Ni$_{2}$Sn$_{3}$ (R$\bar{3}$c), (10$\bar{1}$1) surface plane, d$_{slab}$ = 10.5 Å
functional: HSE06 hybrid DFT
density of states within about 0.2 eV of the Fermi energy: 0.372 states/eV per atom